Simulation summary

Q: What does a mean-field microkinetic model on rev-vdW-DF2 (worse than guessing on published processes) give for thermal ALD of Ru on Ru(0001) from Ru(EtCp)(dmpd), then O3, then H2 (doses: 10 Pa for 2 s then 100 Pa for 10 s then 100 Pa for 10 s, with 5 s purges, dmpd: 2,4-dimethylpentadienyl) (remark: this model missed its lab check; the model has no sink for the precursor's carbon, so any that stays limits growth; no sign that the precursor is stable; rests on which adsorbates are assumed to crowd each other; the precursor may go on decomposing, so the real window may end far lower; the film may be impure)?
A: The upper temperature limit of the ALD window (scanned from 50 to 400 °C) is 400 °C.

Task: estimate the transition-state theory on ωB97M-V//r2SCAN+rVV10 result for bis(cyclopentadienyl)dimethylhafnium adsorbed on NH2/NH-terminated amorphous Si3N4 (4.3 NH2/nm², 4.3 NH/nm²) (1.16 nm² periodic slab model) (remark: not checked against measurements; one patch of a glass that a learned potential made; the slab has a lower form).
Answer: Arrhenius activation energy E_a,des for desorption of the intact molecule, T = 250 °C 0.87 eV, lg(k_des/s⁻¹), molecular desorption, T = 150 °C 7.4, lg(k_des/s⁻¹), molecular desorption, T = 250 °C 9.4, lg(k_des/s⁻¹), molecular desorption, T = 350 °C 10.7 and lg(k_des/s⁻¹), molecular desorption, T = 450 °C 11.6